At the rev-vdW-DF2 level, the reaction Rh(acac)(CO)2* + O* → Rh(acac)(CO)* + CO2* on Rh(100) (acac: acetylacetonate) shows a length of the breaking Rh-C bond in the transition state of 2.23 Å, a C-O separation at the saddle point for the nascent bond of 1.75 Å, an absolute value of the transition-state imaginary frequency, frozen slab of 421 cm-1, a net adsorbate charge at the transition state from Bader analysis of -0.89 e and a ΔE_ZPE‡ for the forward reaction of 0.01 eV.